Calculated properties

Sn2SeTe (R-3m), on the lattice of Ge2SeTe
functional: DFT-PBEsol
average nearest-neighbor distance: 2.830 Å
⟨d⟩ from the Sn site to its 6 NNs: 2.865 Å

orthorhombic FeMnP$_2$ (Pmn2$_1$, #31), +2.25% shear strain between [001] and [100]
functional: DFT-PBEsol
average nearest-neighbor distance: 2.222 Å
minimum distance from Mn to its nearest neighbors: 2.221 Å
maximum first-shell bond length around manganese: 2.317 Å

Sc6MgCdC2 (Fm-3m), +3% biaxial strain in the (001) plane, other dimensions held
functional: DFT-PBEsol
average nearest-neighbor distance: 2.495 Å
minimum distance from C to its nearest neighbors: 2.270 Å
maximum first-shell bond length around carbon: 2.338 Å

orthorhombic CdCa$_2$Sb (Amm2, #38), on the lattice of Ca2GaSb
functional: DFT-PBEsol
average nearest-neighbor distance: 2.982 Å
⟨d⟩ from the Cd site to its 9 NNs: 3.141 Å

trigonal PtSnS$_2$Se$_2$ (P3m1, #156), +2.25% shear strain between [11-20] and [0001]
functional: PBE+D3(BJ)
average nearest-neighbor distance: 2.540 Å
minimum distance from S to its nearest neighbors: 2.435 Å
maximum first-shell bond length around sulfur: 2.617 Å

orthorhombic NiPtGeSi (Pmn2$_1$, #31), +2.25% biaxial strain in the (100) plane, other dimensions held
functional: DFT-PBEsol
average nearest-neighbor distance: 2.396 Å
minimum distance from Ni to its nearest neighbors: 2.440 Å
maximum first-shell bond length around nickel: 2.982 Å

W2Mo2Se7Te (Pm), +2% biaxial strain in the (001) plane, other dimensions held
functional: PBE+D3(BJ)
average nearest-neighbor distance: 2.561 Å
minimum distance from Mo to its nearest neighbors: 2.545 Å
maximum first-shell bond length around molybdenum: 2.551 Å

rhombohedral LaOF (R$\bar{3}$m, #166), on the lattice of GdOF
functional: DFT-PBEsol
average nearest-neighbor distance: 2.341 Å
⟨d⟩ from the La site to its 8 NNs: 2.371 Å

orthorhombic CdNa$_2$Se$_2$ (Ibam, #72), on the lattice of Na2ZnSe2
functional: DFT-PBEsol
average nearest-neighbor distance: 2.689 Å
⟨d⟩ from the Cd site to its 4 NNs: 2.628 Å

orthorhombic HgZn$_4$Te$_5$ (Imm2, #44), on the lattice of Cd4HgTe5
functional: DFT-PBE
average nearest-neighbor distance: 2.837 Å
⟨d⟩ from the Zn site to its 4 NNs: 2.839 Å

CuNbO3 (R-3)
functional: DFT-PBE
remark: doubtful
average nearest-neighbor distance: 1.951 Å
c-axis lattice parameter: 14.59 Å
shortest distance between copper and a neighbouring atom: 2.073 Å

tetragonal NiCoFe$_6$ (P4/mmm, #123), on the lattice of Fe6PtNi
functional: DFT-PBEsol
average nearest-neighbor distance: 2.486 Å
⟨d⟩ from the Co site to its 14 NNs: 2.648 Å

cubic Sn$_3$Y, -3.6% uniaxial strain along [111], other dimensions held
functional: DFT-PBEsol
average nearest-neighbor distance: 3.206 Å
minimum distance from Y to its nearest neighbors: 3.206 Å
maximum first-shell bond length around yttrium: 3.285 Å

monoclinic LaKSiS$_4$ (P2$_1$/m, #11), -1.5% uniaxial strain along [100], other dimensions held
functional: DFT-r2SCAN
average nearest-neighbor distance: 2.379 Å
minimum distance from La to its nearest neighbors: 2.886 Å
maximum first-shell bond length around lanthanum: 2.978 Å

PtO$_2$, 2D sheet, +1.6% biaxial strain in its plane
functional: DFT-PBEsol
average nearest-neighbor distance: 2.040 Å
out-of-plane distance between the outermost atoms: 1.806 Å
minimum distance from Pt to its nearest neighbors: 2.040 Å
maximum first-shell bond length around platinum: 2.040 Å

monoclinic MnPS$_3$ (C2/m, #12), +1.5% uniaxial strain along [010], other dimensions held
functional: rev-vdW-DF2
average nearest-neighbor distance: 2.153 Å
minimum distance from P to its nearest neighbors: 2.045 Å
maximum first-shell bond length around phosphorus: 2.208 Å

GaInSe$_2$, 2D sheet, -1.5% biaxial strain in its plane
functional: DFT-PBE
average nearest-neighbor distance: 2.577 Å
out-of-plane distance between the outermost atoms: 5.181 Å
minimum distance from Ga to its nearest neighbors: 2.523 Å
maximum first-shell bond length around gallium: 2.641 Å

orthorhombic ReMoS$_3$Se (Pmm2, #25), +2.4% shear strain between [001] and [100]
functional: PBE+D3(BJ)
average nearest-neighbor distance: 2.409 Å
minimum distance from Se to its nearest neighbors: 2.521 Å
maximum first-shell bond length around selenium: 2.542 Å

monoclinic AuB$_3$As$_3$ (Pm, #6), on the lattice of AuB3P3
functional: DFT-PBE
average nearest-neighbor distance: 1.810 Å
⟨d⟩ from the As site to its 3 NNs: 2.039 Å

SnSSe, 2D sheet, +2.4% biaxial strain in its plane
functional: DFT-PBEsol
average nearest-neighbor distance: 2.651 Å
out-of-plane distance between the outermost atoms: 2.999 Å
minimum distance from Sn to its nearest neighbors: 2.622 Å
maximum first-shell bond length around tin: 2.709 Å

cubic SnPtS (P2$_1$3, #198), +1.12% shear strain between [110] and [001]
functional: DFT-PBEsol
average nearest-neighbor distance: 2.491 Å
minimum distance from S to its nearest neighbors: 2.460 Å
maximum first-shell bond length around sulfur: 2.547 Å

hexagonal VMoN$_2$ (P$\bar{6}$m2, #187), on the lattice of MoNbN2
functional: DFT-PBE
average nearest-neighbor distance: 2.188 Å
⟨d⟩ from the V site to its 6 NNs: 2.183 Å

LaYN2 (C2/m), +2.25% shear strain between [010] and [001]
functional: DFT-PBE
average nearest-neighbor distance: 2.482 Å
minimum distance from La to its nearest neighbors: 2.538 Å
maximum first-shell bond length around lanthanum: 2.681 Å

rhombohedral Ga$_4$In$_3$P$_7$ (R3m, #160), -4.5% biaxial strain in the (0001) plane, other dimensions held
functional: DFT-PBEsol
average nearest-neighbor distance: 2.342 Å
minimum distance from P to its nearest neighbors: 2.296 Å
maximum first-shell bond length around phosphorus: 2.483 Å